{"compound": "gas-phase abstraction Al(CH3CH(CH3)O)(CH3)2 + Br → Al(CH3CH(CH3)O)(CH2)(CH3) + HBr", "method": "transition-state theory with Eckart tunneling on ωB97M-V//ωB97X-D3(BJ)", "remark": "the pair may be trapped as a complex", "log10 of the high-pressure-limit rate constant (cm³ molecule⁻¹ s⁻¹) at 100 °C": -18.1, "log10 of the high-pressure-limit rate constant (cm³ molecule⁻¹ s⁻¹) at 200 °C": -16.8, "log10 of the high-pressure-limit rate constant (cm³ molecule⁻¹ s⁻¹) at 300 °C": -15.9, "log10 of the high-pressure-limit rate constant (cm³ molecule⁻¹ s⁻¹) at 400 °C": -15.2}
{"compound": "gas-phase OA reaction Rh(hfac)(CO)2 + H2O ⟶ RhH(hfac)(OH)(CO)2", "system": "hfac: hexafluoroacetylacetonate", "method": "transition-state theory with Eckart tunneling on r2SCAN-D4//ωB97X-D3(BJ)", "remark": "the same calculation in ωB97M-V missed its lab check on rates; may be far slower at low pressure", "log10 of the high-pressure-limit rate constant (cm³ molecule⁻¹ s⁻¹) at 100 °C": -33.9, "log10 of the high-pressure-limit rate constant (cm³ molecule⁻¹ s⁻¹) at 200 °C": -29.5, "log10 of the high-pressure-limit rate constant (cm³ molecule⁻¹ s⁻¹) at 300 °C": -26.5, "log10 of the high-pressure-limit rate constant (cm³ molecule⁻¹ s⁻¹) at 400 °C": -24.4}
{"compound": "gas-phase abstraction MoH2(EtCp)2 + OH → MoH2(cyclo[C(CHCH3)CHCHCHCH])(EtCp) + H2O", "method": "transition-state theory with Eckart tunneling on r2SCAN-D4//ωB97X-D3(BJ)", "remark": "not checked against measurements; overstated, as the saddle lies below the reactants", "log10 of the high-pressure-limit rate constant (cm³ molecule⁻¹ s⁻¹) at 100 °C": -9.3, "log10 of the high-pressure-limit rate constant (cm³ molecule⁻¹ s⁻¹) at 200 °C": -9.2, "log10 of the high-pressure-limit rate constant (cm³ molecule⁻¹ s⁻¹) at 300 °C": -9.2, "log10 of the high-pressure-limit rate constant (cm³ molecule⁻¹ s⁻¹) at 400 °C": -9.1}
{"compound": "gas-phase protolysis Ni(CH2CHCH2)2 + CH3C(O)OH → Ni(CH2CHCH2)(CH3C(O)O) + CH3CHCH2", "method": "transition-state theory with Eckart tunneling on PW6B95-D3(BJ)//ωB97X-D3(BJ)", "remark": "the same calculation in ωB97M-V missed its lab check on rates", "log10 of the high-pressure-limit rate constant (cm³ molecule⁻¹ s⁻¹) at 100 °C": -21.1, "log10 of the high-pressure-limit rate constant (cm³ molecule⁻¹ s⁻¹) at 200 °C": -19.9, "log10 of the high-pressure-limit rate constant (cm³ molecule⁻¹ s⁻¹) at 300 °C": -19.0, "log10 of the high-pressure-limit rate constant (cm³ molecule⁻¹ s⁻¹) at 400 °C": -18.4}
{"compound": "gas-phase addition Mo((CH3)3CN)2Cl2 + BCl3 → Mo(BCl2NC(CH3)3)((CH3)3CN)Cl3", "method": "transition-state theory with Eckart tunneling on ωB97M-V//ωB97X-D3(BJ)", "remark": "not checked against measurements; may be far slower at low pressure", "log10 of the high-pressure-limit rate constant (cm³ molecule⁻¹ s⁻¹) at 100 °C": -18.7, "log10 of the high-pressure-limit rate constant (cm³ molecule⁻¹ s⁻¹) at 200 °C": -18.2, "log10 of the high-pressure-limit rate constant (cm³ molecule⁻¹ s⁻¹) at 300 °C": -17.8, "log10 of the high-pressure-limit rate constant (cm³ molecule⁻¹ s⁻¹) at 400 °C": -17.5}
{"compound": "the gas-phase protolysis Ti(CH3)Cl3 + (CH3)2NNH2 → Ti(CH3N(CH3)NH)Cl3 + CH4", "method": "transition-state theory with Eckart tunneling on r2SCAN-D4//ωB97X-D3(BJ)", "remark": "the same calculation in ωB97M-V missed its lab check on rates", "log10 of the high-pressure-limit rate constant (cm³ molecule⁻¹ s⁻¹) at 100 °C": -19.2, "log10 of the high-pressure-limit rate constant (cm³ molecule⁻¹ s⁻¹) at 200 °C": -18.6, "log10 of the high-pressure-limit rate constant (cm³ molecule⁻¹ s⁻¹) at 300 °C": -18.1, "log10 of the high-pressure-limit rate constant (cm³ molecule⁻¹ s⁻¹) at 400 °C": -17.8}
{"compound": "gas-phase abstraction TaH3Cp2 + NH2 → TaH2Cp2 + NH3", "method": "transition-state theory with Eckart tunneling on ωB97M-V//ωB97X-D3(BJ)", "remark": "not checked against measurements; overstated, as the saddle lies below the reactants; strong spin-orbit coupling is left out", "log10 of the high-pressure-limit rate constant (cm³ molecule⁻¹ s⁻¹) at 100 °C": -11.6, "log10 of the high-pressure-limit rate constant (cm³ molecule⁻¹ s⁻¹) at 200 °C": -11.8, "log10 of the high-pressure-limit rate constant (cm³ molecule⁻¹ s⁻¹) at 300 °C": -11.9, "log10 of the high-pressure-limit rate constant (cm³ molecule⁻¹ s⁻¹) at 400 °C": -12.0}
{"compound": "gas-phase silylation TaH3Cp2 + Si2H6 → TaH2(SiH3)Cp2 + SiH4", "method": "transition-state theory with Eckart tunneling on r2SCAN-D4//ωB97X-D3(BJ)", "remark": "not checked against measurements", "log10 of the high-pressure-limit rate constant (cm³ molecule⁻¹ s⁻¹) at 100 °C": -39.7, "log10 of the high-pressure-limit rate constant (cm³ molecule⁻¹ s⁻¹) at 200 °C": -34.4, "log10 of the high-pressure-limit rate constant (cm³ molecule⁻¹ s⁻¹) at 300 °C": -30.9, "log10 of the high-pressure-limit rate constant (cm³ molecule⁻¹ s⁻¹) at 400 °C": -28.5}